Computed values

Compound, Symmetry, Case, Method, Remark, Result
GaN, -, "P migration by the interstitial mechanism, wurtzite, charge +3", HSE06, this method missed its lab check, migration barrier (within the (0 0 1) plane) 1.24 eV
monoclinic NdB3O6, No. 15, "vacant B site (Va_{B}), on the 4e position, fractional coordinates 0, 0.78, 0.25", HSE06, 4f levels left out, transition level above valence band (-1/-2) 2.29 eV; transition level below conduction band (-1/-2) 5.09 eV; transition level above valence band (-2/-3) 2.50 eV; transition level below conduction band (-2/-3) 4.88 eV